When Na2O2 (P-6m2) is calculated with r2SCAN+rVV10, the net moment is 0.0 μB per atom.
We ran r²SCAN on PbCu2Sn3S8 (R-3m) and found that its net moment is 0.0 μB per atom.
We ran r²SCAN on Cs2CeF6 (P-3m1) and found that its net moment is 0.0 μB per atom.
We ran r²SCAN on AgI (P63/mmc) and found that its net moment is 0.0 μB per atom.
When LiPt (P63/mmc) is calculated with r²SCAN, the net moment is 0.0 μB per atom.
We ran r²SCAN on Ca3UO6 (P21/c) and found that its net moment is 0.0 μB per atom.
We ran r²SCAN on LiMgH3 (R3c) and found that its net moment is 0.0 μB per atom.
We ran HSE on YInGe2O7 (C2) and found that its net moment is 0.0 μB per atom.
When CaCu (Cmcm) is calculated with r²SCAN, the net moment is 0.0 μB per atom.
We ran r²SCAN on CuZn3 (P63/mmc) and found that its net moment is 0.0 μB per atom.
We ran GGA-PBE on TcSn2 (I4/mcm) and found that its net moment is 0.0 μB per atom.
We ran rev-vdW-DF2 on kotulskite (PdTe) (P63/mmc) and found that its net moment is 0.0 μB per atom.
We ran r²SCAN on LaSbS (P4/nmm) and found that its net moment is 0.0 μB per atom.
When Mg2ScTaO6 (R-3) is calculated with r2SCAN+rVV10, the net moment is 0.0 μB per atom.
We ran r²SCAN on CeTh2O4S2 (I4/mmm) and found that its net moment is 0.0 μB per atom.
We ran r²SCAN on RhPS (P213) and found that its net moment is 0.0 μB per atom.
When ThCrB4 (Pbam) is calculated with r²SCAN, the net moment is 0.0 μB per atom.
We ran r2SCAN+rVV10 on ZrICl (C2/m) and found that its net moment is 0.0 μB per atom.
When TlCoO2 (R-3m) is calculated with r2SCAN+U, the net moment is 0.0 μB per atom.
We ran r²SCAN on K2UZrO6 (Fm-3m) and found that its net moment is 0.0 μB per atom.
When Hg2SnS4 (I-4) is calculated with r²SCAN, the net moment is 0.0 μB per atom.
When K2HgSe2 (I4/mmm) is calculated with r2SCAN+rVV10, the net moment is 0.0 μB per atom.
We ran r²SCAN on SrCaPd (Pnma) and found that its net moment is 0.0 μB per atom.
When TlIrS2 (R-3m) is calculated with r2SCAN+rVV10, the net moment is 0.0 μB per atom.
When LiCaN (F-43m) is calculated with r2SCAN+rVV10, the net moment is 0.0 μB per atom.
When Rb2CuRhCl6 (P-3m1) is calculated with r2SCAN+rVV10, the net moment is 0.0 μB per atom.
When ThZn4 (I4/mmm) is calculated with r2SCAN+rVV10, the net moment is 0.0 μB per atom.
We ran r²SCAN on Mg3CuHg5 (I4mm) and found that its net moment is 0.0 μB per atom.
When Ac2CCl2 (R-3m) is calculated with r2SCAN+D4, the net moment is 0.0 μB per atom.
When YSc3Ge2C (P4/mmm) is calculated with r²SCAN, the net moment is 0.0 μB per atom.
When SrMn2N2 (P-3m1) is calculated with r²SCAN, the net moment is 0.0 μB per atom.
When ordered SnTe0.25Se0.75 (Pm) is calculated with vdW-DF3-opt2, the net moment is 0.0 μB per atom.